{"formula": "Dy4MgS7(001) slab", "sg": "C2/m", "xc": "r²SCAN+rVV10", "surface energy γ [J/m²]": 0.80}
{"formula": "Be2GeSiN4(100) slab", "sg": "I-4", "xc": "r²SCAN+rVV10", "surface energy γ [J/m²]": 4.03}
{"formula": "Y10In3Bi3", "sg": "P-62m", "case": "(0001) surface", "xc": "r²SCAN+rVV10", "surface energy γ [J/m²]": 0.99}
{"formula": "Ho2FeAl3(12-32) slab", "sg": "R-3m", "xc": "r²SCAN+rVV10", "surface energy γ [J/m²]": 1.73}
{"formula": "La2N2S", "sg": "C2/c", "case": "(31-1) surface", "xc": "r2SCAN", "surface energy γ [J/m²]": 0.67}
{"formula": "Er5HgTl3", "sg": "P63/mcm", "case": "(30-34) surface", "xc": "r2SCAN", "surface energy γ [J/m²]": 1.10}
{"formula": "strontium peroxide(301) slab", "sg": "Immm", "xc": "r2SCAN", "surface energy γ [J/m²]": 0.52}
{"formula": "B20 ruthenium monosilicide(100) slab", "xc": "r2SCAN", "surface energy γ [J/m²]": 2.27}
{"formula": "SrNi2F6", "sg": "P-31m", "case": "(10-11) surface", "xc": "r2SCAN", "surface energy γ [J/m²]": 0.60}
{"formula": "silver aluminum oxide(20-21) slab", "sg": "P6_3/mmc", "xc": "r2SCAN", "remark": "may be polar", "surface energy γ [J/m²]": 1.27}
{"formula": "Sc8CN3", "sg": "R-3m", "case": "(10-17) surface", "xc": "r2SCAN", "surface energy γ [J/m²]": 1.99}
{"formula": "CaTh4As5", "sg": "Immm", "case": "(105) surface", "xc": "r2SCAN", "surface energy γ [J/m²]": 0.80}
{"formula": "wurtzite zinc(II) selenide(11-20) slab", "sg": "P6_3mc", "xc": "r²SCAN+rVV10", "surface energy γ [J/m²]": 0.51, "observed": "ZnSe (F-43m): surface energy 0.6 J/m² ((110) face, fracture energy, fracture experiments)"}
{"formula": "Sr3Ga3Ge2TaO14(21-31) slab", "sg": "P321", "xc": "r2SCAN", "surface energy γ [J/m²]": 1.22}
{"formula": "ReBe2(20-21) slab", "sg": "P6_3/mmc", "xc": "r2SCAN", "surface energy γ [J/m²]": 3.23}
{"formula": "SrCu3Ru4O12", "sg": "Im-3", "case": "(100) surface", "xc": "r2SCAN", "surface energy γ [J/m²]": 1.41}
{"formula": "Cu2In2SeS3(11-1) slab", "sg": "C2", "xc": "r²SCAN+rVV10", "surface energy γ [J/m²]": 0.63}
{"formula": "sinoite (disilicon dinitride oxide)", "case": "(010) face", "xc": "r2SCAN", "surface energy γ [J/m²]": 2.27}
{"formula": "Nb3Mo3AlSn(0001) slab", "sg": "R3", "xc": "r²SCAN+rVV10", "surface energy γ [J/m²]": 2.81}
{"formula": "caesium tetrafluorobromate(112) slab", "sg": "Immm", "xc": "r²SCAN+rVV10", "surface energy γ [J/m²]": 0.23}
{"formula": "LiAlO2", "sg": "P41212", "case": "(103) surface", "xc": "r2SCAN", "surface energy γ [J/m²]": 1.60}
{"formula": "brownmillerite barium indate(010) slab", "xc": "r2SCAN", "surface energy γ [J/m²]": 1.01}
{"formula": "ErIrGe(210) slab", "sg": "Pnma", "xc": "r2SCAN", "surface energy γ [J/m²]": 1.42}
{"formula": "hexagonal ditantalum nitride(20-21) slab", "sg": "P-31m", "xc": "r2SCAN", "surface energy γ [J/m²]": 2.95}